[PBEsol ΔSCF on HSE06 geometries] SiO2 on Si(001) (model 3), Si atom (bonded to 1 O at 1.64 Å and 3 Si at 2.30 to 2.37 Å; bonded to the added O; 0.8 Å into the Si from the interface) at a Si dangling bond (backed by three Si, a centre of the Pb family) with added OH (charge 0; 0.3 Å into the Si from the interface) in a stack (remark: atoms' shifts narrowly missed their lab check; one small model of the interface; includes a wider rearrangement of the stack; atoms move off their sites; the frozen core made Si's shifts 12% too large in test molecules): Si 2p CLS vs. the same atom with the defect absent = 0.50 eV, Si 2p ΔBE, initial-state part (with defect minus without, same atom) = 0.40 eV, final-state contribution to the Si 2p core-level shift relative to the same atom without the defect = 0.10 eV